Simulation summary

Ca3PbGe2O8 in C2 by PBEsol (remark: doubtful: the cell and its end members may not have kept one structure) → energy relative to the composition-weighted average of Ca2GeO4 and Pb2GeO4 in their Fddd forms 7.283 meV/atom